Computed values

chalcopyrite CdSiAs2 (I-42d) | r2SCAN meta-GGA | distance to the convex hull 0.0 meV atom⁻¹ | cohesion energy 3.07 eV/atom | D_calc 5.03 g/cm3; vs experiment: density 5.12 g/cm³ (chalcopyrite, 298 K, X-ray)
BaNiO8S2 (C2/m), (110) slab, O termination above S, O and 2 O, from the bulk band edges | r2SCAN+U | ionization potential 9.10 eV
Br5Cs2Tl (Pnma), (001) slab, CsBr3 termination above Tl | r2SCAN+rVV10 | displacement of surface bromine atoms away from the middle of the slab 0.03 Å | displacement of surface cesium atoms away from the middle of the slab -0.39 Å
carbon (Fd-3m), Al at a substitutional site | HSE06 hybrid DFT | total magnetic moment in charge state +1 2 μ_B | total magnetic moment in charge state 0 1 μ_B | total magnetic moment in charge state -1 0 μ_B
Cu2SiSeS2 (Imm2), N on Se's site | r2SCAN with HSE06 band edges | (0/-1) defect level above the top of the valence band 0.06 eV | (0/-1) defect level below the bottom of the conduction band 1.21 eV
BaLaMgRuO6 (I-4), (100) surface, ending in 2 O over BaLaMgRuO2, from the bulk band edges | HSE06 hybrid DFT | CBM depth below vacuum 4.17 eV
monoclinic hafnium oxide (P21/c), Sc dopant on a Hf site neighboring a Si dopant on a Hf site | HSE06 hybrid DFT (remark: some electrons of Sc_Hf–Si_Hf(-3) may be the host's own) | (-2/-3) defect level above the top of the valence band 5.30 eV | (-2/-3) defect level below the bottom of the conduction band 0.39 eV
ordered Hg0.5Zn0.5S (Cm) | r2SCAN meta-GGA | enthalpy of formation -0.58 eV/atom
Ge2SiO6 (C2/c), interstitial H | r2SCAN with HSE06 band edges | (+1/-1) defect level above the top of the valence band 4.41 eV | (+1/-1) defect level below the bottom of the conduction band 1.49 eV
ZB gallium arsenide, B dopant on a Ga site neighboring an In dopant on a Ga site | r2SCAN meta-GGA | complex binding energy ((B_Ga-In_Ga)^{0} formed from B_Ga^{0} + In_Ga^{0}, energy released on pairing) 0.05 eV
Al3O8Pb2Sm (Pn-3m), Sm-on-Pb antisite | DD-RSH-CAM (remark: further charges may be stable; The perfect crystal gains by a distortion that a defect or a carrier set off in another calculation, so it is probably unstable at 0 K, and these numbers are for the undistorted form; 4f levels left out) | (+1/0) defect level above the top of the valence band 4.68 eV | (+1/0) defect level below the bottom of the conduction band 0.58 eV | (0/-1) defect level above the top of the valence band 4.79 eV | (0/-1) defect level below the bottom of the conduction band 0.46 eV
BeSiAsP (Cc), P vacancy | DD-RSH-CAM | (+1/0) defect level above the top of the valence band 0.87 eV | (+1/0) defect level below the bottom of the conduction band 0.88 eV | (0/-1) defect level above the top of the valence band 1.45 eV | (0/-1) defect level below the bottom of the conduction band 0.31 eV